Computed values

r²SCAN run on B1 Ga1 P4 Y2 (space group Pm, #6) finished: average of the 4 shortest interatomic distances from the Y site = 2.819 Å
r²SCAN run on Ga1 In1 N5 Sc1 Y2 (space group Cm, #8) finished: average of the 4 shortest interatomic distances from the Y site = 2.249 Å